## wurtzite AlN with Sc on 50% of the cation sites, with the dopants confined to every second basal plane, stress-free, Al24Sc24N48 cell
DFT (PBEsol) results
v_L along c at constant D: 7.89 km s⁻¹

## insertion reaction Ti(CH3)Cl3 + SiH2 → Ti(SiH2Cl)(CH3)Cl2 in the gas phase
transition-state theory with Eckart tunneling on CCSD(T)//ωB97X-D3(BJ) results
remark: the same calculation in ωB97M-V missed its lab check on rates; in ωB97M-V at 300 °C it's limited by collisions, so only an upper bound; overstated, as the saddle lies below the reactants; may be far slower at low pressure; its basis overbinds saddles with such heavy atoms, so the barrier is probably too low
log10 rate constant (cm3 molecule-1 s-1, 100 °C, high-P limit): -9.4
log10 rate constant (cm3 molecule-1 s-1, 200 °C, high-P limit): -9.3
log10 rate constant (cm3 molecule-1 s-1, 300 °C, high-P limit): -9.3
log10 rate constant (cm3 molecule-1 s-1, 400 °C, high-P limit): -9.2

## methylated amorphous SiO2 with 2.8 × 10¹⁴ Si-CH3/cm² and 1.4 × 10¹⁴ OH/cm² (SiOCH model), reaction PH2(tBu) → C4H10P* + H* (by P-H scission, with the H going to the surface's O, opening one of the surface's Si-O bonds; PH2(tBu) = (tert-butyl)phosphine), cell footprint 1.45 nm²
ωB97M-V//r2SCAN+rVV10 results
remark: not checked against measurements; one patch of a glass that a learned potential made; the slab may have a lower form
ΔE_rxn (separated reactants → adsorbed products): 1.57 eV

## fcc Rh, single vacancy
RPBE results
remark: the same calculation in PBEsol missed its lab check
defect relaxation volume: -4.9 Å³
formation energy sensitivity to equibiaxial tensile strain in the (111) plane, ∂E_form/∂ε: 108 meV/%
slope of defect formation energy vs. axial tensile strain, uniaxial stress in the [100] direction: 29 meV/%